Calculated properties

r2SCAN meta-GGA predicts that H at the asymmetric 104° grain boundary (2 -3 5)/(-1 0 -1) in MnP-type NiSi (lowest-energy configuration found, 3.16 solute atoms/nm²) (remark: the solute changed the boundary's structure; may depend on the cell's size) has a shortest H-Ni distance of 1.53 Å, a mean Bader charge of the H solute atoms of -0.38 e and a mean Voronoi volume of the H solute atoms of 9.5 Å³.
RPBE gives hydrogen interstitial migration in Ni (Fm-3m) (ferromagnetic state, highest-energy saddle for three-dimensional migration, H–Ni coordination number 3) a shortest H-Ni distance of 1.57 Å, a distance of H from the nearest ideal Ni site of 1.45 Å and a length of H's hop of 1.54 Å.
r2SCAN meta-GGA gives H migration by the interstitial mechanism in Ni2Si (Pnma) (at the highest saddle for diffusion along [010], H next to 2 Ni and 1 Si) a shortest H-Ni distance of 1.56 Å, a shortest H-Si distance of 1.80 Å, a distance of H from the nearest ideal Ni site of 1.35 Å and a length of H's hop of 1.49 Å.